formula, space group, method, theoretical band gap [eV]
CaY2Te8Se2, P-4m2, vdW-DF3-opt2, 0.00
cadmium vanadium oxide CdV4O11, "Cmcm, No. 63", HSE06 hybrid DFT, 3.65
Tl2GeTe3, Pnma, HSE06 hybrid DFT, 0.84
double perovskite Ca2AlNbO6, -, HSE06 hybrid DFT, 5.18